Computed values

Within HSE06 (partly with r2SCAN force constants) + T-matrix and Boltzmann transport, the Zn_{C} defect in zincblende SiC (defect density 1e20 cm-3, +1 charge state, 3 unpaired spins, electron-phonon scattering not included) (remark: the same calculation in r2SCAN missed its lab check on dopants that give free carriers; the defect's scattering is probably a little low; leaves out scattering by the defect's spin or reorientation; may not be converged in the phonon mesh; from a small supercell, whose images affect the defect strongly) is found to have a κ_lat(200 K) of 289 W/(m·K), a κ_lat(400 K) of 172 W/(m·K) and a κ_lat(600 K) of 126 W/(m·K). Within r2SCAN + T-matrix and Boltzmann transport, the Ce_{C} defect in diamond (C) (defects of charge +2 at 1 × 10²⁰ cm⁻³, no scattering by free electrons or holes) (remark: this method missed its lab check on dopants that give free carriers) is found to have a κ_lat(200 K) of 503 W/(m·K), a κ_lat(400 K) of 344 W/(m·K) and a κ_lat(600 K) of 321 W/(m·K).